[vdW-DF-cx] MgHgSn2P4 (space group I-4), +1.6% uniaxial strain along [001]: cell volume per atom = 25.6 Å³/atom
[PET-OMAD-S (machine-learned potential)] ordered In0.5Ga0.25Al0.25Sb0.25P0.75 (space group Pm): cell volume per atom = 24.6 Å³/atom
[rVV10] SrO4I2 (space group Ccce): cell volume per atom = 19.4 Å³/atom
[PBEsol] BaMn2BiAs (space group I4mm) (remark: not the ground state): cell volume per atom = 22.2 Å³/atom